Computed values

| crystal | space group | functional | result |
|---|---|---|---|
| Mg$_5$NbRh$_6$ | Cmmm, orthorhombic | r²SCAN | crystallographic density D$_x$ 7.73 g/cm^3; formation energy ΔE$_{cp}$ relative to the most competing phases -21 meV/atom; cohesive energy E$_c$ 4.55 eV per atom; electronic DOS g(E$_F$) 0.39 per eV per atom |
| Ti$_3$Sn$_7$O$_{20}$(010) | Cmmm, orthorhombic | r²SCAN | E$_{surf}$ 1.05 J m-2 |